r²SCAN predicts that a pair made of a F interstitial and a Be substitutional on Ga in gallium mononitride (charge 0, C1 symmetry, local vibrational mode: the 5th highest of 5, in a phonon gap) (remark: its lab check passed, but had no case like this) has a change in harmonic vibrational frequency upon ¹⁵N labeling of one ¹⁴N located 1.53 Å from the F of the defect of -2.9 cm-1.